| crystal | space group | theory | result |
|---|---|---|---|
| C12H11CuIN3S2 | #2 | r²SCAN+rVV10 | calculated min. direct gap (incl. SOC) 1.54 eV |
| Cr4 Mg1 Se8 | #216 | r²SCAN+SOC | Cr orbital moment for magnetization along the a axis -0.013 μ_B |
| Cr1 Se6 Ta2 | #12 | r²SCAN+rVV10 | C46 20.2 GPa |
| tetragonal lanthanum oxide fluoride | - | r2SCAN | incompressibility 114 GPa |
| Ca1 Cl8 Li2 Zr1 | #2 | r²SCAN+rVV10 | Zr 4d orbital occupancy per atom 2.4; Cl 3p orbital occupancy per atom 5.6; centroid of the occupied Cl 3p PDOS (E_VBM = 0) -1.42 eV |
| Ir1 Nb1 Pt1 W1 | #47 | r2SCAN | unscreened Drude plasma energy 6.56 eV; minimum unscreened plasma energy over polarizations 6.32 eV; lowest-energy plasmon 13.95 eV; solar absorptance of an opaque sample 38 %; fraction of daylight transmitted by a 10-nm-thick film 13 %; spectral width of the indefinite-permittivity range 0.00 eV |
| Br8 Mn1 Sn3 | #166 | r²SCAN+U+rVV10 | m* of holes parallel to the (001) plane 2.5 m_e; m_h* along c 2.1 m_e |
| Ni1 Rh1 Zr2 | #38 | r2SCAN | shear modulus G 36.0 GPa; Young's modulus of elasticity 100 GPa; Poisson ratio 0.39; D_calc 8.21 g/cm^3; inverse volume compressibility 157 GPa; universal anisotropy factor A_U 1.1 |
| Li4Ca3Mn2N6 | C2/m | r²SCAN shifted to the HSE06 gap | 589 nm refractive index for polarization 36° off the c-axis 2.39; principal refractive index at 589 nm (44° from a) 2.45; n (λ = 589 nm, E at 26° to b) 3.30 |
| cubic titanium(II) hydride | - | r2SCAN | average Bader charge of Ti 1.50 e; average Bader charge of H -0.75 e |
| Cs3 F7 Sn1 | #127 | r²SCAN shifted to the HSE06 gap | optical absorption edge at 1 μm⁻¹ (direct transitions only) 8.42 eV; calculated absorption threshold measured from the band-gap energy 2.54 eV; optical absorption edge at 10 μm⁻¹ (direct transitions only) 8.67 eV; direct-transition absorption coefficient α(589 nm) 0.00 per μm; photovoltaic efficiency limit of a 0.5 μm film from direct optical transitions 0.0 % |
| C7H7NO5 | #14 | r²SCAN+rVV10 | energy above the hull (EAH) 228 meV/atom; cohesive energy E_c 4.99 eV atom⁻¹; D_calc 1.69 g/cm^3 |